DFT results

Crystal  Space group  Method  B0 [GPa]
Mg₆SbAsN₂  Fm3̄m  r2SCAN+rVV10  92